Simulation summary

At the r²SCAN level, Ti2TaC2N in P-3m1 shows a magnetic moment of 0.0 μB/atom.
At the r2SCAN+rVV10 level, AlTaCl8 in C2/m shows a magnetic moment of 0.0 μB/atom.
At the r2SCAN+rVV10 level, S$_{3}$Sc$_{2}$Tl in P$\bar{3}$m1 shows a magnetic moment of 0.0 μB/atom.
At the HSEsol level, Ru$_{2}$TaZr in P4/mmm shows a magnetic moment of 0.1 μB/atom.
According to r²SCAN, FNi$_{2}$O$_{11}$Re$_{3}$Ru in Amm2 has a magnetic moment of 0.1 μB/atom.
According to r²SCAN, Y3NiBi3 in I-4m2 has a magnetic moment of 0.0 μB/atom.
At the HSE06+D3 level, ordered In$_{0.25}$Al$_{0.75}$Sb in I$\bar{4}$2m shows a magnetic moment of 0.0 μB/atom.
According to r2SCANh, Ga$_{14}$In$_{13}$P$_{27}$Sn$_{2}$ in Pm has a magnetic moment of 0.0 μB/atom.
According to r2SCAN+U+rVV10, Cr4O5F2 in P1 has a magnetic moment of 0.0 μB/atom.
At the r²SCAN level, Ca$_{7}$O$_{2}$Sn$_{3}$ in Cmmm shows a magnetic moment of 0.0 μB/atom.
At the r2SCAN+rVV10 level, WZn3As4 in I-42m shows a magnetic moment of 0.0 μB/atom.
At the r²SCAN level, CuGeSbI3 in P-3m1 shows a magnetic moment of 0.0 μB/atom.
According to r²SCAN, Ti35N36 in P-31m has a magnetic moment of 0.0 μB/atom.
According to r²SCAN, ZrAl2Sn in I4/mmm has a magnetic moment of 0.0 μB/atom.
At the HSE06 level, sodium hexatitanate in C2/m shows a magnetic moment of 0.0 μB/atom.
According to r²SCAN, Cd$_{4}$Ni$_{3}$O$_{10}$ in P2$_{1}$/c has a magnetic moment of 0.0 μB/atom.
At the r2SCAN+rVV10 level, PdSr$_{4}$ in Cmmm shows a magnetic moment of 0.1 μB/atom.
According to r2SCAN+rVV10, Pd2TlH in I-4m2 has a magnetic moment of 0.0 μB/atom.
At the r²SCAN level, OsTa$_{6}$ in I4/mmm shows a magnetic moment of 0.0 μB/atom.
At the r²SCAN level, B$_{3}$In$_{2}$O$_{9}$Y in P$\bar{3}$c1 shows a magnetic moment of 0.0 μB/atom.
At the r2SCANh level, GeMg$_{23}$N$_{16}$ in P1 shows a magnetic moment of 0.0 μB/atom.
According to r²SCAN, Rb2NaGaF6 in Fm-3m has a magnetic moment of 0.0 μB/atom.
According to r²SCAN, CN$_{4}$Sc$_{3}$ThTi in C2/m has a magnetic moment of 0.0 μB/atom.
At the rev-vdW-DF2 level, rhenium ditelluride in P$\bar{1}$ shows a magnetic moment of 0.0 μB/atom.
According to vdW-DF-cx, CdCu$_{2}$Ga$_{6}$Ti$_{3}$ in P4/mmm has a magnetic moment of 0.0 μB/atom.
At the r²SCAN level, BaF$_{2}$SSr in I4mm shows a magnetic moment of 0.0 μB/atom.
At the rev-vdW-DF2 level, Ta2Se in P4/nmm shows a magnetic moment of 0.0 μB/atom.
According to r²SCAN, FNa$_{3}$S in Pnma has a magnetic moment of 0.0 μB/atom.
According to HSE06+D3, Ga$_{2}$H$_{4}$MgO$_{8}$Pb in Pm has a magnetic moment of 0.0 μB/atom.
According to r²SCAN, RhIr7BeHgAl6 in P4/nmm has a magnetic moment of 0.0 μB/atom.
According to r²SCAN, GaS$_{4}$Se$_{4}$Ti$_{4}$ in F$\bar{4}$3m has a magnetic moment of 0.0 μB/atom.
At the r²SCAN level, InMgNaS$_{5}$Zn$_{2}$ in P2$_{1}$/m shows a magnetic moment of 0.0 μB/atom.